Relaxed structures from a DFT study of AlCl3 adsorbed on Al/Ni-terminated NiAl(110) precovered with 2.4 acac per nm²

They can include metastable forms and reference structures, such as a clean host or a free molecule. Learned potentials proposed many of the starting structures, and made any amorphous part.

A slab (Al57C20Cl3H28Ni56O8), relaxed in rev-vdW-DF2 with the first 56 atoms held:
172
Lattice="14.112 0 0 -4.704 11.6418 0 0 0 25" pbc="T T F"
Ni 0 0 6
Ni 7.056 0 6
Al 4.704 0.832 6
Al 11.76 0.832 6
Ni 2.352 1.663 6
Ni 9.408 1.663 6
Al 0 2.495 6
Al 7.056 2.495 6
Ni 4.704 3.326 6
Ni 11.76 3.326 6
Al 2.352 4.158 6
Al 9.408 4.158 6
Ni 0 4.989 6
Ni 7.056 4.989 6
Al -2.352 5.821 6
Al 4.704 5.821 6
Ni 2.352 6.652 6
Ni 9.408 6.652 6
Al 0 7.484 6
Al 7.056 7.484 6
Ni -2.352 8.316 6
Ni 4.704 8.316 6
Al 2.352 9.147 6
Al 9.408 9.147 6
Ni 0 9.979 6
Ni 7.056 9.979 6
Al -2.352 10.81 6
Al 4.704 10.81 6
Ni 3.528 0 8.037
Ni 10.584 0 8.037
Al 1.176 0.832 8.037
Al 8.232 0.832 8.037
Ni 5.88 1.663 8.037
Ni 12.936 1.663 8.037
Al 3.528 2.495 8.037
Al 10.584 2.495 8.037
Ni 1.176 3.326 8.037
Ni 8.232 3.326 8.037
Al -1.176 4.158 8.037
Al 5.88 4.158 8.037
Ni 3.528 4.989 8.037
Ni 10.584 4.989 8.037
Al 1.176 5.821 8.037
Al 8.232 5.821 8.037
Ni -1.176 6.652 8.037
Ni 5.88 6.652 8.037
Al 3.528 7.484 8.037
Al 10.584 7.484 8.037
Ni 1.176 8.316 8.037
Ni 8.232 8.316 8.037
Al -1.176 9.147 8.037
Al 5.88 9.147 8.037
Ni -3.528 9.979 8.037
Ni 3.528 9.979 8.037
Al 1.176 10.81 8.037
Al 8.232 10.81 8.037
Ni 0.008 0.015 10.043
Al 11.749 0.824 10.05
Al -0.001 2.493 10.037
Ni 11.783 3.319 10.036
Al 2.36 4.16 10.047
Al 9.427 4.159 9.996
Ni 7.081 5.014 10.03
Al 4.707 5.815 10.006
Ni 2.332 6.649 10.046
Al -0.003 7.48 10.012
Ni -2.368 8.293 10.034
Al 9.41 9.154 10.016
Ni -0.003 9.971 10.025
Al -2.38 10.782 9.995
Al 4.707 0.82 10.069
Ni 2.341 1.646 10.113
Ni 9.414 1.644 10.092
Al 7.073 2.51 10.056
Ni 4.694 3.307 10.062
Ni 0.005 4.992 10.105
Al -2.348 5.807 10.06
Ni 9.421 6.65 10.119
Al 7.068 7.482 10.059
Ni 4.709 8.329 10.077
Al 2.376 9.156 10.092
Ni 7.038 9.998 10.062
Al 4.688 10.804 10.085
Ni 7.074 0.007 10.223
Ni 5.889 1.722 11.926
Ni 12.956 1.663 11.922
Ni 1.164 3.325 11.903
Ni 8.314 3.451 11.912
Ni 3.556 5.005 11.918
Ni 10.544 4.963 11.921
Ni -1.129 6.636 11.909
Ni 5.85 6.621 11.92
Ni 1.13 8.237 11.929
Ni 8.322 8.317 11.909
Ni -3.532 9.963 11.924
Ni -1.324 11.569 11.862
Ni 5.86 11.626 12.045
Al 5.91 4.174 12.123
Al 3.523 7.45 12.132
Ni 3.576 9.981 12.111
Al 8.25 10.819 12.138
Al 10.625 2.498 12.153
Al -1.191 9.107 12.154
Al 5.976 9.079 12.184
Al 1.104 10.692 12.155
Al 8.277 0.946 12.3
Al 3.518 2.524 12.286
Al -1.195 4.139 12.375
Al 10.655 7.466 12.381
Al 1.138 0.814 12.453
Al 1.213 5.784 12.48
Al 8.217 5.85 12.508
O 5.707 0.115 13.637
O 8.071 1.419 14.083
O 3.502 2.356 14.115
O -1.077 4.221 14.203
O 10.537 7.312 14.203
O 1.156 0.837 14.299
O 1.248 5.842 14.326
Al 5.345 11.012 14.265
O 8.085 5.923 14.356
Cl 6.538 9.093 14.645
Cl 3.38 9.928 14.617
C 5.513 0.257 14.917
H 3.836 4.875 14.958
H -1.235 11.324 14.99
H 10.624 4.694 15.147
C 7.466 1.757 15.173
C 3.045 2.932 15.177
H -3.179 9.779 15.179
H 8.142 3.748 15.314
C -1.385 4.83 15.291
C 10.159 7.818 15.324
C 0.978 1.541 15.361
C 0.707 6.206 15.433
H -0.088 10.029 15.372
H 12.983 1.498 15.481
C 8.028 6.52 15.494
C -0.294 11.103 15.524
C 6.287 1.156 15.642
C 3.866 4.061 15.709
H 5.917 6.322 15.668
H 1.572 8.133 15.673
C 1.856 2.546 15.802
H 4.917 3.746 15.787
C 11.407 4.467 15.894
C -0.542 5.769 15.905
H -2.049 8.607 15.878
C -3.104 8.921 15.874
C 8.116 2.849 15.954
C 9.007 7.396 15.994
Cl 10.495 0.393 16.131
C -0.269 1.24 16.124
H 11.369 3.379 16.068
H 9.155 2.574 16.174
C 1.502 7.189 16.241
H 13.759 0.158 16.308
C 6.802 6.24 16.317
H 2.538 6.835 16.352
H -0.41 11.305 16.596
H 5.983 1.382 16.664
H 1.579 3.076 16.714
H 3.506 4.436 16.677
H 6.839 5.207 16.697
H 11.196 5.004 16.827
H 7.584 3.062 16.89
H -0.876 6.178 16.858
H -3.412 9.236 16.879
H 8.796 7.862 16.956
H -0.344 1.79 17.071
H 6.705 6.93 17.163
H 1.066 7.385 17.228

A slab (Al57C20Cl3H28Ni56O8), relaxed in rev-vdW-DF2 with the first 56 atoms held:
172
Lattice="14.112 0 0 -4.704 11.6418 0 0 0 25" pbc="T T F"
Ni 0 0 6
Ni 7.056 0 6
Al 4.704 0.832 6
Al 11.76 0.832 6
Ni 2.352 1.663 6
Ni 9.408 1.663 6
Al 0 2.495 6
Al 7.056 2.495 6
Ni 4.704 3.326 6
Ni 11.76 3.326 6
Al 2.352 4.158 6
Al 9.408 4.158 6
Ni 0 4.989 6
Ni 7.056 4.989 6
Al -2.352 5.821 6
Al 4.704 5.821 6
Ni 2.352 6.652 6
Ni 9.408 6.652 6
Al 0 7.484 6
Al 7.056 7.484 6
Ni -2.352 8.316 6
Ni 4.704 8.316 6
Al 2.352 9.147 6
Al 9.408 9.147 6
Ni 0 9.979 6
Ni 7.056 9.979 6
Al -2.352 10.81 6
Al 4.704 10.81 6
Ni 3.528 0 8.037
Ni 10.584 0 8.037
Al 1.176 0.832 8.037
Al 8.232 0.832 8.037
Ni 5.88 1.663 8.037
Ni 12.936 1.663 8.037
Al 3.528 2.495 8.037
Al 10.584 2.495 8.037
Ni 1.176 3.326 8.037
Ni 8.232 3.326 8.037
Al -1.176 4.158 8.037
Al 5.88 4.158 8.037
Ni 3.528 4.989 8.037
Ni 10.584 4.989 8.037
Al 1.176 5.821 8.037
Al 8.232 5.821 8.037
Ni -1.176 6.652 8.037
Ni 5.88 6.652 8.037
Al 3.528 7.484 8.037
Al 10.584 7.484 8.037
Ni 1.176 8.316 8.037
Ni 8.232 8.316 8.037
Al -1.176 9.147 8.037
Al 5.88 9.147 8.037
Ni -3.528 9.979 8.037
Ni 3.528 9.979 8.037
Al 1.176 10.81 8.037
Al 8.232 10.81 8.037
Ni 0.015 0.006 10.029
Al 11.767 0.836 10.03
Ni 9.433 1.675 10.037
Al -0.007 2.492 10.021
Al 7.05 2.486 10.038
Ni -0.018 4.98 10.016
Ni 7.078 5.002 10.043
Al -2.346 5.813 10.019
Al 4.709 5.816 10.02
Ni 2.366 6.648 10.021
Al -0.007 7.473 10.037
Ni -2.371 8.283 10.034
Al 9.408 9.149 10.01
Ni 7.041 9.981 10.045
Al -2.37 10.779 9.998
Al 4.721 0.833 10.1
Ni 2.34 1.661 10.123
Ni 4.688 3.304 10.093
Ni 11.76 3.326 10.109
Al 2.351 4.157 10.053
Al 9.416 4.163 10.066
Ni 9.426 6.663 10.109
Al 7.067 7.482 10.056
Ni 4.708 8.339 10.074
Al 2.367 9.148 10.057
Al 4.694 10.813 10.061
Ni 0.01 9.978 10.168
Ni 2.336 11.618 10.162
Ni 10.647 0.016 11.926
Ni 12.942 1.692 11.914
Ni 1.098 3.31 11.905
Ni 8.233 3.305 11.928
Ni 3.543 5.031 11.938
Ni 10.655 5.029 11.919
Ni -1.209 6.595 11.931
Ni 5.863 6.648 11.918
Ni 1.225 8.2 11.898
Ni 8.312 8.33 11.91
Ni -3.54 9.931 11.912
Ni -1.337 11.61 11.853
Ni 5.928 1.775 12.018
Al 8.316 0.827 12.132
Al 5.891 4.201 12.144
Al 1.167 5.772 12.143
Ni 3.532 9.98 12.072
Al 8.259 10.818 12.131
Al 3.549 7.479 12.219
Al -1.217 9.064 12.172
Al 5.94 9.13 12.236
Al 3.487 2.552 12.294
Al 8.238 5.794 12.328
Al 1.178 10.729 12.327
Al 1.115 0.805 12.432
Al 10.579 2.495 12.379
Al -1.156 4.161 12.585
Al 10.618 7.47 12.572
O -0.115 9.749 13.609
O 5.741 0.443 13.689
O 3.239 2.325 14.116
O 10.809 2.728 14.185
O 8.351 5.916 14.156
O 0.948 0.677 14.272
O -0.969 4.306 14.44
O 10.58 7.655 14.426
Al 3.945 9.744 14.377
H 3.099 4.96 14.654
Cl 6.196 9.34 14.688
H 8.331 3.352 14.819
C -0.037 9.735 14.939
C 5.487 0.415 14.965
H 5.86 6.266 15.001
H 5.878 2.507 15.064
C 2.666 2.945 15.1
C 10.403 3.398 15.213
C 7.952 6.479 15.24
H -1.295 8.024 15.202
C 0.721 1.384 15.322
H 0.45 7.736 15.299
Cl 3.171 7.864 15.291
H 12.724 1.431 15.41
C 9.896 8.044 15.449
C 3.243 4.26 15.505
H -3.37 10.001 15.502
H 4.33 4.191 15.648
C -1.534 4.57 15.56
C -0.351 8.44 15.585
C 0.369 10.872 15.607
C 5.714 1.663 15.747
C 1.531 2.448 15.749
C 9.008 3.148 15.67
C 6.623 6.044 15.771
H 8.895 2.08 15.909
C 11.251 4.264 15.906
H 6.623 4.952 15.918
C 8.692 7.477 15.886
C 13.557 1.069 16.043
Cl 3.735 11.229 15.962
H 8.718 11.624 16.13
H 0.258 5.608 16.153
C -3.647 9.207 16.215
H 6.608 1.527 16.376
H 4.862 1.866 16.41
H 2.771 4.682 16.4
H 8.731 3.765 16.535
H 1.192 2.997 16.626
C -0.673 5.241 16.6
H 6.346 6.55 16.704
H -0.371 8.525 16.68
H -2.73 8.906 16.742
H 0.374 10.859 16.696
H 10.876 4.683 16.841
H 8.248 7.908 16.783
H -0.62 1.542 17.031
H 9.754 9.596 16.953
H -1.215 6.071 17.077
H -0.427 4.522 17.399

A slab (Al57C20Cl3H28Ni56O8), relaxed in rev-vdW-DF2 with the first 56 atoms held:
172
Lattice="14.112 0 0 -4.704 11.6418 0 0 0 25" pbc="T T F"
Ni 0 0 6
Ni 7.056 0 6
Al 4.704 0.832 6
Al 11.76 0.832 6
Ni 2.352 1.663 6
Ni 9.408 1.663 6
Al 0 2.495 6
Al 7.056 2.495 6
Ni 4.704 3.326 6
Ni 11.76 3.326 6
Al 2.352 4.158 6
Al 9.408 4.158 6
Ni 0 4.989 6
Ni 7.056 4.989 6
Al -2.352 5.821 6
Al 4.704 5.821 6
Ni 2.352 6.652 6
Ni 9.408 6.652 6
Al 0 7.484 6
Al 7.056 7.484 6
Ni -2.352 8.316 6
Ni 4.704 8.316 6
Al 2.352 9.147 6
Al 9.408 9.147 6
Ni 0 9.979 6
Ni 7.056 9.979 6
Al -2.352 10.81 6
Al 4.704 10.81 6
Ni 3.528 0 8.037
Ni 10.584 0 8.037
Al 1.176 0.832 8.037
Al 8.232 0.832 8.037
Ni 5.88 1.663 8.037
Ni 12.936 1.663 8.037
Al 3.528 2.495 8.037
Al 10.584 2.495 8.037
Ni 1.176 3.326 8.037
Ni 8.232 3.326 8.037
Al -1.176 4.158 8.037
Al 5.88 4.158 8.037
Ni 3.528 4.989 8.037
Ni 10.584 4.989 8.037
Al 1.176 5.821 8.037
Al 8.232 5.821 8.037
Ni -1.176 6.652 8.037
Ni 5.88 6.652 8.037
Al 3.528 7.484 8.037
Al 10.584 7.484 8.037
Ni 1.176 8.316 8.037
Ni 8.232 8.316 8.037
Al -1.176 9.147 8.037
Al 5.88 9.147 8.037
Ni -3.528 9.979 8.037
Ni 3.528 9.979 8.037
Al 1.176 10.81 8.037
Al 8.232 10.81 8.037
Ni 14.095 0.006 10.046
Al 4.685 0.803 9.996
Ni 2.365 1.673 10.027
Al 0.007 2.502 10.03
Ni 11.784 3.342 10.039
Al 2.343 4.158 10.021
Al 9.401 4.152 10.038
Ni 2.333 6.646 10.014
Ni 9.428 6.668 10.041
Al 0.005 7.478 10.018
Al 7.06 7.482 10.02
Ni 4.717 8.313 10.021
Al 2.344 9.139 10.037
Ni -0.021 9.949 10.036
Al -2.353 10.816 10.011
Al 11.748 0.837 10.06
Al 7.07 2.498 10.101
Ni 4.689 3.327 10.123
Ni -0.002 4.992 10.107
Ni 7.039 4.971 10.094
Al -2.345 5.829 10.066
Al 4.701 5.823 10.054
Ni -2.335 8.329 10.11
Al 9.418 9.148 10.056
Ni 7.058 10.005 10.073
Al 4.717 10.813 10.058
Ni 7.064 0.003 10.168
Ni 9.39 1.642 10.161
Ni 5.712 1.635 11.854
Ni 12.997 1.684 11.925
Ni 1.179 3.361 11.916
Ni 3.443 4.976 11.905
Ni 10.582 4.974 11.928
Ni -1.107 6.695 11.918
Ni 5.895 6.7 11.938
Ni 1.142 8.261 11.93
Ni 8.214 8.316 11.919
Ni 3.576 9.864 11.898
Ni -3.451 9.998 11.909
Ni -1.189 11.605 11.913
Ni 8.28 3.443 12.017
Ni 10.587 0.008 12.07
Al 1.202 0.846 12.13
Al 10.665 2.495 12.13
Al 8.242 5.869 12.144
Al 3.517 7.437 12.143
Al 5.9 9.148 12.221
Al 1.134 10.735 12.171
Al 8.29 10.797 12.234
Al 8.232 0.756 12.325
Al 5.836 4.219 12.29
Al 10.588 7.462 12.329
Al 3.464 2.474 12.441
Al -1.183 4.164 12.379
Al 1.193 5.83 12.593
Al -1.142 9.139 12.564
O 2.253 11.401 13.605
O 8.084 2.108 13.689
O 5.596 4.009 14.114
O -0.977 4.392 14.188
O 10.722 7.61 14.154
O 3.301 2.37 14.283
O 1.359 5.976 14.45
O -1.164 9.344 14.416
Al 6.3 11.428 14.375
H 5.482 6.648 14.625
Cl 8.553 11.039 14.684
H 10.652 5.037 14.793
C 2.328 11.388 14.936
C 7.833 2.075 14.965
H 8.224 7.973 14.975
H 8.218 4.169 15.071
C 5.023 4.643 15.09
C -1.391 5.074 15.205
C 10.315 8.186 15.229
H 1.069 9.679 15.201
C 3.068 3.095 15.32
H 2.814 9.386 15.286
Cl 5.538 9.546 15.295
H 3.661 0.079 15.446
H 0.958 3.138 15.392
C -1.853 9.751 15.429
C 5.609 5.957 15.485
C 7.431 0.885 15.605
H 6.694 5.878 15.641
C 0.782 6.246 15.563
C 2.017 10.092 15.58
C 3.88 4.162 15.737
C 11.321 4.833 15.651
C 8.048 3.323 15.75
C 8.98 7.762 15.755
H 11.201 3.766 15.894
C -0.549 5.947 15.896
H 8.976 6.672 15.917
C -3.059 9.191 15.868
Cl 10.787 1.273 15.957
C 1.788 2.796 16.04
H 1.655 1.711 16.154
H 2.568 7.284 16.173
C -1.288 10.928 16.174
H 8.935 3.19 16.39
H 7.186 3.524 16.403
H 5.133 6.395 16.37
H 11.039 5.455 16.511
H 3.538 4.726 16.603
C 1.634 6.916 16.611
H 7.437 0.87 16.695
H 8.696 8.282 16.677
H 2.004 10.172 16.674
H -0.352 10.65 16.68
H -0.932 6.375 16.824
H -3.508 9.635 16.756
H -1.989 11.313 16.925
H 1.713 3.294 17.014
H 1.087 7.744 17.085
H 1.874 6.196 17.41

A slab (Al57C20Cl3H28Ni56O8), relaxed in rev-vdW-DF2 with the first 56 atoms held:
172
Lattice="14.112 0 0 -4.704 11.6418 0 0 0 25" pbc="T T F"
Ni 0 0 6
Ni 7.056 0 6
Al 4.704 0.832 6
Al 11.76 0.832 6
Ni 2.352 1.663 6
Ni 9.408 1.663 6
Al 0 2.495 6
Al 7.056 2.495 6
Ni 4.704 3.326 6
Ni 11.76 3.326 6
Al 2.352 4.158 6
Al 9.408 4.158 6
Ni 0 4.989 6
Ni 7.056 4.989 6
Al -2.352 5.821 6
Al 4.704 5.821 6
Ni 2.352 6.652 6
Ni 9.408 6.652 6
Al 0 7.484 6
Al 7.056 7.484 6
Ni -2.352 8.316 6
Ni 4.704 8.316 6
Al 2.352 9.147 6
Al 9.408 9.147 6
Ni 0 9.979 6
Ni 7.056 9.979 6
Al -2.352 10.81 6
Al 4.704 10.81 6
Ni 3.528 0 8.037
Ni 10.584 0 8.037
Al 1.176 0.832 8.037
Al 8.232 0.832 8.037
Ni 5.88 1.663 8.037
Ni 12.936 1.663 8.037
Al 3.528 2.495 8.037
Al 10.584 2.495 8.037
Ni 1.176 3.326 8.037
Ni 8.232 3.326 8.037
Al -1.176 4.158 8.037
Al 5.88 4.158 8.037
Ni 3.528 4.989 8.037
Ni 10.584 4.989 8.037
Al 1.176 5.821 8.037
Al 8.232 5.821 8.037
Ni -1.176 6.652 8.037
Ni 5.88 6.652 8.037
Al 3.528 7.484 8.037
Al 10.584 7.484 8.037
Ni 1.176 8.316 8.037
Ni 8.232 8.316 8.037
Al -1.176 9.147 8.037
Al 5.88 9.147 8.037
Ni -3.528 9.979 8.037
Ni 3.528 9.979 8.037
Al 1.176 10.81 8.037
Al 8.232 10.81 8.037
Ni 0.005 0.003 10.032
Al 4.716 0.839 10.005
Al 11.751 0.8 10.023
Al 7.042 2.493 10.031
Ni 4.68 3.332 10.046
Ni 11.739 3.289 10.028
Al 9.402 4.135 10.008
Al 2.357 4.17 10.034
Ni -0.002 5.003 10.037
Ni 7.008 5.014 10.01
Al -2.33 5.82 10.049
Ni 2.371 6.674 10.011
Al 2.361 9.162 10.009
Ni 7.078 0.008 10.055
Ni 2.359 1.693 10.133
Ni 9.406 1.663 10.141
Al -0.001 2.489 10.052
Al 4.703 5.837 10.066
Ni 9.434 6.67 10.08
Al -0.003 7.482 10.081
Al 7.057 7.473 10.064
Ni 4.731 8.322 10.106
Al 9.391 9.128 10.061
Ni 7.032 9.909 10.103
Ni -0.036 9.953 10.117
Al -2.337 10.845 10.061
Al 4.712 10.814 10.055
Ni -2.319 8.34 10.241
Ni 3.594 0.16 11.923
Ni 12.875 1.629 11.922
Ni 5.828 1.672 11.923
Ni 1.205 3.341 11.926
Ni 8.214 3.305 11.902
Ni 10.586 4.913 11.884
Ni 1.25 8.38 11.915
Ni -3.522 10.007 11.883
Ni 3.522 9.979 11.934
Ni 10.587 0.013 11.957
Ni 3.536 4.967 11.952
Al 8.258 5.715 12.013
Ni -1.11 6.489 12.008
Al -1.16 4.074 12.125
Al 5.891 4.147 12.123
Al 1.258 5.793 12.114
Ni 5.903 6.711 12.081
Ni 8.214 8.281 12.072
Al 1.199 10.837 12.139
Al 8.215 10.812 12.116
Al 10.609 7.397 12.231
Al 3.506 7.469 12.162
Al 1.13 0.84 12.351
Al 8.215 0.811 12.375
Al 5.799 9.234 12.441
Al 10.583 2.484 12.458
Al -1.173 9.285 12.512
Al 3.538 2.558 12.576
O -1.034 7.706 13.632
C 7.884 7.193 13.892
C 6.4 7.249 14.004
O 10.214 7.604 13.995
H 8.249 6.151 14.05
C 8.951 8.124 14.117
O -1.384 10.249 14.121
O 7.992 0.933 14.172
O 1.273 1.024 14.178
O 10.328 2.651 14.262
O 5.945 8.618 14.259
O 3.613 2.691 14.432
H 12.873 1.746 14.73
H 6.173 5.241 14.751
H 9.733 10.007 14.756
H -1.205 5.456 14.931
H 4.712 6.238 14.898
C -0.844 7.556 14.92
H 0.5 5.915 15.021
C 5.806 6.253 14.983
C 8.902 9.332 15.012
H 7.956 9.882 14.96
C 0.837 1.759 15.148
H 10.384 5.184 15.072
C 7.723 1.573 15.246
C 9.65 3.19 15.218
H 5.653 1.167 15.371
C -0.511 6.184 15.383
C -1.246 9.933 15.366
C 2.976 3.033 15.496
C -0.571 1.539 15.589
C 8.433 2.698 15.704
Cl 5.76 11.373 15.719
H 13.37 0.482 15.845
C 1.646 2.695 15.801
C 10.266 4.403 15.847
C -0.93 8.636 15.791
Al 5.294 9.293 15.838
H 3.538 0.347 15.94
Cl 3.189 8.843 15.89
C 6.547 1.053 16.011
H 6.094 6.491 16.022
H 9.037 8.989 16.056
H 11.277 4.155 16.206
H 1.984 11.616 16.186
H 4.811 3.749 16.348
H 3.507 4.952 16.263
H -0.857 2.171 16.44
C -1.485 11.027 16.359
C 3.731 3.891 16.473
H -0.53 6.105 16.477
H 8.038 3.187 16.594
H -2.57 11.101 16.551
H 1.23 3.155 16.698
H 9.671 4.803 16.678
H -0.779 8.455 16.854
H 6.391 1.571 16.966
H -0.981 10.829 17.313
H 3.436 3.69 17.511
Cl 6.33 8.492 17.544

A slab (Al57C20Cl3H28Ni56O8), relaxed in rev-vdW-DF2 with the first 56 atoms held:
172
Lattice="14.112 0 0 -4.704 11.6418 0 0 0 25" pbc="T T F"
Ni 0 0 6
Ni 7.056 0 6
Al 4.704 0.832 6
Al 11.76 0.832 6
Ni 2.352 1.663 6
Ni 9.408 1.663 6
Al 0 2.495 6
Al 7.056 2.495 6
Ni 4.704 3.326 6
Ni 11.76 3.326 6
Al 2.352 4.158 6
Al 9.408 4.158 6
Ni 0 4.989 6
Ni 7.056 4.989 6
Al -2.352 5.821 6
Al 4.704 5.821 6
Ni 2.352 6.652 6
Ni 9.408 6.652 6
Al 0 7.484 6
Al 7.056 7.484 6
Ni -2.352 8.316 6
Ni 4.704 8.316 6
Al 2.352 9.147 6
Al 9.408 9.147 6
Ni 0 9.979 6
Ni 7.056 9.979 6
Al -2.352 10.81 6
Al 4.704 10.81 6
Ni 3.528 0 8.037
Ni 10.584 0 8.037
Al 1.176 0.832 8.037
Al 8.232 0.832 8.037
Ni 5.88 1.663 8.037
Ni 12.936 1.663 8.037
Al 3.528 2.495 8.037
Al 10.584 2.495 8.037
Ni 1.176 3.326 8.037
Ni 8.232 3.326 8.037
Al -1.176 4.158 8.037
Al 5.88 4.158 8.037
Ni 3.528 4.989 8.037
Ni 10.584 4.989 8.037
Al 1.176 5.821 8.037
Al 8.232 5.821 8.037
Ni -1.176 6.652 8.037
Ni 5.88 6.652 8.037
Al 3.528 7.484 8.037
Al 10.584 7.484 8.037
Ni 1.176 8.316 8.037
Ni 8.232 8.316 8.037
Al -1.176 9.147 8.037
Al 5.88 9.147 8.037
Ni -3.528 9.979 8.037
Ni 3.528 9.979 8.037
Al 1.176 10.81 8.037
Al 8.232 10.81 8.037
Al 4.706 0.829 10.05
Ni 2.366 1.676 10.039
Ni 9.426 1.682 10.03
Al 0.002 2.488 10.033
Al 7.065 2.491 10.031
Al 2.353 4.16 10.041
Al 9.41 4.161 10.048
Al 4.703 5.823 10.047
Al 11.758 5.823 10.042
Ni 2.353 6.653 9.991
Ni 9.408 6.654 9.998
Al 7.062 7.481 10.047
Al 2.351 9.141 10.041
Al 9.406 9.139 10.047
Al -2.361 10.808 10.035
Al 4.702 10.815 10.037
Ni 2.339 11.624 10.043
Ni 9.391 11.624 10.029
Al 11.761 0.833 10.052
Ni 4.709 3.33 10.143
Ni 11.762 3.329 10.145
Ni -0.022 4.973 10.06
Ni 7.036 4.978 10.056
Al 0.006 7.481 10.051
Ni -2.333 8.327 10.058
Ni 4.726 8.329 10.055
Ni -0.003 9.972 10.148
Ni 7.054 9.977 10.145
Ni 5.904 1.666 11.91
Ni 12.951 1.668 11.924
Ni 1.174 3.317 11.918
Ni 8.23 3.319 11.928
Ni 3.521 4.984 11.925
Ni 10.59 4.994 11.929
Ni -1.175 6.641 11.93
Ni 5.891 6.649 11.936
Ni 1.198 8.314 11.939
Ni 8.236 8.308 11.944
Ni -3.533 9.965 11.934
Ni 3.523 9.971 11.923
Ni -1.185 11.626 11.905
Ni 5.878 11.634 11.924
Al 1.175 0.817 12.144
Al 8.249 0.828 12.144
Al 1.198 5.828 12.156
Al 8.252 5.823 12.167
Al 3.518 7.46 12.158
Al 10.573 7.466 12.173
Al 3.522 2.46 12.393
Al 10.575 2.466 12.425
Al -1.145 4.153 12.422
Al 5.913 4.16 12.399
Al -1.189 9.109 12.39
Al 5.859 9.111 12.373
Al 1.199 10.819 12.423
Al 8.267 10.825 12.384
O 3.394 2.44 14.233
O 5.693 4.065 14.226
O 5.817 9.228 14.248
O -1.014 9.28 14.208
O 10.622 2.659 14.27
O -1.121 4.238 14.272
O 8.034 10.797 14.252
O 1.227 11.007 14.261
H 5.811 6.631 14.896
H 12.817 1.65 15.039
H 8.176 3.451 14.975
H -3.499 9.912 14.962
H -0.889 6.777 15.122
H 3.478 10.231 15.095
C 10.278 3.481 15.204
C 5.086 4.675 15.192
C -1.727 4.84 15.239
C -1.405 9.999 15.207
H 6.116 1.791 15.301
H 1.002 2.973 15.293
C 3.109 3.147 15.269
C 5.519 9.816 15.322
C 7.576 11.279 15.323
C 0.616 11.472 15.295
C 3.873 4.229 15.73
C 11.095 4.516 15.682
C 5.749 5.896 15.723
C 12.888 0.894 15.843
C 8.914 3.278 15.783
H 3.797 8.639 15.785
C -2.756 9.69 15.754
C 4.119 9.691 15.821
C -0.628 11.024 15.759
C -0.972 5.967 15.873
H -0.155 0.718 16.029
C 6.025 0.945 16.006
C 1.846 2.765 15.976
H 6.791 5.677 15.996
H -2.853 8.613 15.951
C 6.479 10.643 16.034
H 8.797 2.227 16.088
H 0.058 5.649 16.098
H 1.851 1.68 16.16
Cl 8.505 7.869 16.237
H 7.048 0.629 16.263
H 10.692 5.116 16.499
H 8.702 3.943 16.629
H 3.494 4.766 16.599
H 5.231 6.339 16.582
H -1.028 11.52 16.643
H -3.003 10.253 16.663
H 12.416 1.262 16.761
H -1.456 6.353 16.778
H 3.98 10.094 16.83
H 6.027 11.277 16.809
H 5.502 1.274 16.912
H 1.699 3.304 16.92
Al 7.46 9.295 17.429
Cl 5.861 8.47 18.577
Cl 8.747 10.549 18.581
